Computed values

a-In-Ga-O (cation ratio In:Ga = 1:2), O atom (bonded to 1 In and 2 Ga; 3.17 Å from the defect) at an O vacancy (charge 0; the missing O was bonded to 1 In and 2 Ga; nearest metals Ga at 1.6 Å, Ga at 1.7 Å, In at 2.2 Å, In at 3.3 Å and Ga at 3.5 Å); r²SCAN (remark: such values missed their lab check; a learned potential made the glass); ¹⁷O C_Q: 5.92 MHz; electric field gradient asymmetry parameter: 0.08